Calculated properties

When interstitial Zn in zinc-blende AlSb (electrically neutral) is calculated with DFT-r2SCAN, the separation between the zinc atom and each of its 4 nearest aluminum atoms is 2.70 Å, the stretching force constant between zinc and each of its 4 nearest aluminum atoms is 1.8 eV/Å², the separation between the zinc atom and each of its 6 nearest antimony atoms is 3.14 Å and the stretching force constant between zinc and each of its 6 nearest antimony atoms is 0.9 eV/Å².